Compound, Symmetry, System, Functional, Remark, Surface energy [J/m²]
Cd1 N2 Ti1(210) surface, Pna21, -, r2SCAN, -, 1.65
B2 La1 Os2(111) surface, Fddd, -, r2SCAN, -, 1.70
Ag1 Sb1 Se2 Sn2 Te2(100) surface, Cmmm, -, r²SCAN+rVV10, -, 0.32
Al9 Co1 Ga2 Sc3(114) surface, P4/mmm, no spin, r2SCAN, -, 1.44
wurtsalt ZnZrN2, P3m1, (11-20) surface, r2SCAN, -, 1.60
F5 Li1 Pd1(110) surface, C2/c, -, r2SCAN, -, 0.24
Ag1 Au1 Li2(331) surface, Fm-3m, -, PBEsol, -, 0.87
B4 Dy1 Ni1(211) surface, I4/mmm, no spin, r2SCAN, -, 2.40
Ca3 Pb1 Te4(310) surface, Pm-3m, -, r²SCAN+rVV10, -, 0.54
N4 Zr5(130) surface, I4/m, -, r2SCAN, -, 1.65
B8 O3 Sc7(0001) surface, P-3m1, -, r2SCAN, -, 1.38
indium tellurate(100) surface, P42/mnm, -, r2SCAN, -, 1.29
K1 Li1 Lu2 O4(0001) surface, R3m, -, r2SCAN, may be polar, 0.81
Si2TeS3, P21/c, (210) surface, r²SCAN+rVV10, -, 0.43
Br2 Cs1 K7(10-17) surface, R-3m, -, r2SCAN, -, 0.11
Mn1 Rh1 Sn1(0001) surface, P63/mmc, -, r2SCAN, -, 1.06
Ga1 Mg2 Zn1(001) surface, I4/mcm, -, r2SCAN, -, 0.82
Hf2BTe MAX phase(0001) surface, -, -, r2SCAN, -, 1.06
BaZrO3, Pm-3m, (10-14) surface, r2SCAN, -, 1.32
Au2 In3(0001) surface, P63/mmc, -, r2SCAN, -, 0.66
Cd3 P3 Pr1(20-21) surface, P63/mmc, -, r2SCAN, may be polar, 0.72
V3 W1(100) surface, Fm-3m, -, r2SCAN, -, 2.91
O6 Pd1 Sn2(111) surface, P42/mnm, -, r2SCAN, may be polar, 1.67
Br1 Cs2 N1 O3(211) surface, Pnma, -, r²SCAN+rVV10, -, 0.27